Crystal; Symmetry; Case; Method; Mean atomic volume [Å³/atom]
rhombohedral BiAlF₆; R3̄; P = 4 GPa; GGA-PBEsol; 12.5
orthorhombic Ga₃AlSb₄; Amm2; +1.2% strain applied along the [001] axis; PET-OMAD-S (machine-learned potential); 28.8
Heusler NbCo₂Al; -; -; TM; 12.9
orthorhombic Ag₂Al; Cmcm; -; GGA-PBEsol; 16.1